Computed values

[RPBE//rev-vdW-DF2] the reaction CNHC* → CNC* + H* on Ni(111) (remark: not checked against measurements): ΔE of reaction with adsorbates at infinite separation = -0.13 eV
[DFT-HSE06] diamond cubic Si, (Au_{Si} + F_{i}) complex, net spin 1 μB at charge +1 and 2 μB at charge 0 (remark: it has rearranged away from the named sites; the spin is unsure): generalised configuration coordinate offset ΔQ between the +1 and 0 charge states = 2.23 amu^½ Å, largest atomic displacement between the +1 and 0 charge states = 0.13 Å
[DFT-PBEsol] Nb5Se4 (space group I4/m), r2SCAN structure: ρ₀λ product along a (constant mean free path approximation) = 26.8 ×10⁻¹⁶ Ω m², resistivity–mean free path product for transport along c, constant-λ approximation = 14.6 ×10⁻¹⁶ Ω m², ρ_0λ from the directionally averaged conductivity in the constant-mean-free-path approximation = 21.0 ×10⁻¹⁶ Ω m²
[DFT-PBEsol] C54 TiSi2 (space group Fddd), In migration by the vacancy mechanism, path: the lowest for long-range travel along one line, on Ti's site, paired with a vacancy of Ti (remark: a rival form or path lies close; not checked against measurements): lowest eigenvalue of the saddle-point elastic dipole tensor relative to the orientation-averaged ground state (positive for lattice expansion) = -1.1 eV, ΔP_2 (ΔP_1 ≤ ΔP_2 ≤ ΔP_3), principal values of the saddle-point elastic dipole minus the orientation-averaged ground-state dipole, positive = expansive = 9.1 eV, max. principal value of the migration dipole tensor, transition state minus orientational average of the ground state (> 0 for expansion) = 16.6 eV
[r²SCAN+rVV10] Si2H6 adsorbed on the chlorine-terminated Si0.5Ge0.5(100) surface with a (2×1) dimer reconstruction and a single Cl on each dimer atom, coverage 0.82 per nm², intact (remark: one random arrangement of the alloy; at best metastable, as a reacted form is lower in r2SCAN+rVV10): vacuum energy level shift on adsorption = 0.04 eV
[ωB97M-V//r²SCAN+rVV10] β-Si3N4(0001), surface coverage 6.0 NH2 nm⁻² and 6.0 NH nm⁻², reaction N-H* + HfCl4 → N-HfCl3* + HCl (first ligand exchange), 1.50 nm² cell (remark: not checked against measurements): energy change on going from the separated reactants to the separated products = -0.42 eV, reaction energy from separated reactants to separated products, best site found = -0.94 eV, pre-desorption reaction energy, from separated reactants to adsorbed products = -0.82 eV, energy required to desorb the gaseous product = 0.40 eV
[DFT-r2SCAN] a-InGaZnO (In:Ga:Zn = 5:1:6), O atom (bonded to 1 In and 3 Zn; 3.89 Å from the defect) at interstitial H (charge +1; as a hydroxyl; nearest metals Zn at 2.3 Å, In at 2.4 Å, In at 2.5 Å, Zn at 2.6 Å and In at 3.0 Å) (remark: not checked against measurements; a learned potential made the glass; without the cell's charged background, about 0.2 eV higher per unit of positive charge; with the core hole its sign may differ): ΔE_B(O 1s, initial state) with respect to the pristine-film O average = 0.05 eV, initial-state O 1s core-level binding energy shift relative to the same atom in the defect-free structure = 0.07 eV
[transition-state theory on r²SCAN+rVV10] amorphous Al2O3 with 7.2 OH per nm², reaction Ru(tmm)(CO)3 → Ru(tmm)(CO)2* + CO (Ru(tmm)(CO)3 = tricarbonyl(trimethylenemethane)ruthenium) at a full inhibitor layer of (dimethylamino)trimethylsilane (bound by SiMe3(NMe2) + H* → SiC3H9* + C2H7N; 2.7 per nm²), less one molecule per cell,, 1.11 nm² cell, gas at 10 Pa (remark: not checked against measurements; one patch of a glass that a learned potential made; the slab has a lower form; with estimated vibrations): log10 of the net turnover frequency in s⁻¹ at 150 °C, neglecting competing reactions = -12.9, log10 of the net turnover frequency in s⁻¹ at 250 °C, neglecting competing reactions = -10.6, log10 of the net turnover frequency in s⁻¹ at 350 °C, neglecting competing reactions = -9.0